Compound & Symmetry & Theory & Result \\
\hline
MoAs2S & C2/m & r2SCAN meta-GGA & bulk resistivity times mean free path along the axis where the product is largest 386 ×10⁻¹⁶ Ω m² \\
Sc2NiZn & P4/mmm & r2SCAN meta-GGA & bulk resistivity times mean free path along the axis where the product is largest 13.1 ×10⁻¹⁶ Ω m² \\
Sr2BiSe4 & Pbam & r2SCAN+rVV10 & bulk resistivity times mean free path along the axis where the product is largest 53.1 ×10⁻¹⁶ Ω m² \\
zirconium antimonide (Zr$_5$Sb$_3$) & P6$_3$/mcm & r2SCAN meta-GGA & bulk resistivity times mean free path along the axis where the product is largest 33.7 ×10⁻¹⁶ Ω m²; transport spin polarization -20 % \\
Mg-Rh-Au compound Mg$_6$Rh$_5$Au & Cmmm & r2SCAN meta-GGA & bulk resistivity times mean free path along the axis where the product is largest 13.0 ×10⁻¹⁶ Ω m² \\
scandium titanium boride (Sc$_2$TiB$_6$) & P6/mmm & r2SCAN meta-GGA & bulk resistivity times mean free path along the axis where the product is largest 16.4 ×10⁻¹⁶ Ω m² \\
La2CuSiN & P21/m & r2SCAN meta-GGA & bulk resistivity times mean free path along the axis where the product is largest 82.1 ×10⁻¹⁶ Ω m² \\
Zn-Ga-Al compound Zn$_8$GaAl$_2$ & C2/m & r2SCAN meta-GGA & bulk resistivity times mean free path along the axis where the product is largest 8.03 ×10⁻¹⁶ Ω m² \\
strontium indium germanide (Sr$_3$InGe$_3$) & C2/m & r2SCAN meta-GGA & bulk resistivity times mean free path along the axis where the product is largest 169 ×10⁻¹⁶ Ω m² \\
Hf2Ni2Si3 & Cmcm & r2SCAN meta-GGA & bulk resistivity times mean free path along the axis where the product is largest 53.6 ×10⁻¹⁶ Ω m² \\
palladium tin telluride (Pd$_8$Sn$_2$Te) & I4/mmm & r2SCAN meta-GGA & bulk resistivity times mean free path along the axis where the product is largest 16.4 ×10⁻¹⁶ Ω m² \\
Hf6MnPt2 & Amm2 & r2SCAN meta-GGA & bulk resistivity times mean free path along the axis where the product is largest 39.5 ×10⁻¹⁶ Ω m²; transport spin polarization 11 % \\
calcium copper aluminum silicide (Ca$_2$Cu$_3$AlSi$_4$) & P$\bar{4}$m2 & r2SCAN meta-GGA & bulk resistivity times mean free path along the axis where the product is largest 85.3 ×10⁻¹⁶ Ω m² \\
Pa-Pt-Cu compound PaPtCu & P6$_3$/mmc & r2SCAN meta-GGA & bulk resistivity times mean free path along the axis where the product is largest 20.9 ×10⁻¹⁶ Ω m² \\
tungsten germanide (W$_5$Ge$_3$) & I4/mcm & r2SCAN meta-GGA & bulk resistivity times mean free path along the axis where the product is largest 17.7 ×10⁻¹⁶ Ω m² \\
niobium manganese germanide (NbMnGe) & Pnma & r2SCAN meta-GGA & bulk resistivity times mean free path along the axis where the product is largest 26.0 ×10⁻¹⁶ Ω m²; transport spin polarization -12 % \\
TiMn6Ge6 & P6/mmm & r2SCAN meta-GGA & bulk resistivity times mean free path along the axis where the product is largest 31.2 ×10⁻¹⁶ Ω m²; transport spin polarization 39 % \\
hafnium zinc carbide (Hf$_2$ZnC) & R3m & r2SCAN meta-GGA & bulk resistivity times mean free path along the axis where the product is largest 24.2 ×10⁻¹⁶ Ω m² \\
Ti$_8$Sn$_4$ON$_3$ & P$\bar{3}$m1 & r2SCAN meta-GGA & bulk resistivity times mean free path along the axis where the product is largest 43.6 ×10⁻¹⁶ Ω m² \\
Ba4RhIn & C2/c & r2SCAN meta-GGA & bulk resistivity times mean free path along the axis where the product is largest 78.8 ×10⁻¹⁶ Ω m²; transport spin polarization 20 % \\
Sr-Cu-Zn compound SrCuZn & C2/m & r2SCAN meta-GGA & bulk resistivity times mean free path along the axis where the product is largest 32.1 ×10⁻¹⁶ Ω m² \\
zirconium niobium arsenide (ZrNb$_2$As) & Cmcm & r2SCAN meta-GGA & bulk resistivity times mean free path along the axis where the product is largest 19.5 ×10⁻¹⁶ Ω m² \\
Mg-Zr-Nb compound MgZr$_2$Nb & C2/m & r2SCAN meta-GGA & bulk resistivity times mean free path along the axis where the product is largest 16.1 ×10⁻¹⁶ Ω m² \\
Am-Cd-Bi compound AmCdBi$_2$ & I4/mmm & r2SCAN+rVV10 & bulk resistivity times mean free path along the axis where the product is largest 92.8 ×10⁻¹⁶ Ω m² \\
lanthanum manganese iridium silicide (La$_2$MnIr$_3$Si$_4$) & P$\bar{4}$m2 & r2SCAN meta-GGA & bulk resistivity times mean free path along the axis where the product is largest 75.8 ×10⁻¹⁶ Ω m² \\
Ca-Zn-In compound Ca$_5$ZnIn$_4$ & P4/mmm & r2SCAN meta-GGA & bulk resistivity times mean free path along the axis where the product is largest 15.0 ×10⁻¹⁶ Ω m² \\
La-Pd-Ag-Ga compound La$_2$Pd$_4$AgGa$_3$ & P$\bar{4}$m2 & r2SCAN meta-GGA & bulk resistivity times mean free path along the axis where the product is largest 24.9 ×10⁻¹⁶ Ω m² \\
V & Pmma & r2SCAN meta-GGA & bulk resistivity times mean free path along the axis where the product is largest 7.09 ×10⁻¹⁶ Ω m² \\
strontium lanthanum selenide (SrLa$_4$Se$_5$) & I4/mmm & r2SCAN+rVV10 & bulk resistivity times mean free path along the axis where the product is largest 29.8 ×10⁻¹⁶ Ω m² \\
Sr2Au9Zn3 & C222 & r2SCAN meta-GGA & bulk resistivity times mean free path along the axis where the product is largest 19.3 ×10⁻¹⁶ Ω m² \\
B19 MoIr & - & r2SCAN meta-GGA & bulk resistivity times mean free path along the axis where the product is largest 8.20 ×10⁻¹⁶ Ω m² \\
CoRhSe4 & P2/m & r2SCAN+rVV10 & bulk resistivity times mean free path along the axis where the product is largest 20.3 ×10⁻¹⁶ Ω m² \\